DFT results

With r²SCAN, we obtain for hexagonal Be6NaO36Sc4Si12 [P6/m, hexagonal] a bulk modulus of 165 GPa.